Computed values

Within LAK on r²SCAN geometries, a Zn atom (neighbours O at 1.79, 1.82 and 2.27 Å; nearest metal Zn at 2.90 Å; 2.9 Å from the defect) at an O vacancy (charge +1; the missing O was bonded to 1 In, 1 Ga and 2 Zn; nearest metals Zn at 2.1 Å, Ga at 2.2 Å, In at 2.4 Å, Zn at 2.9 Å and Zn at 2.9 Å) in amorphous InGaZnO4 of low density (4.75 g/cm³) (remark: a learned potential made the glass; this form is never the stable one in HSE06) is found to have a net s spin on the atom (in its PAW sphere) of -0.007 electrons, a net p spin on the atom (in its PAW sphere) of 0.000 electrons and a net d spin on the atom (in its PAW sphere) of 0.017 electrons.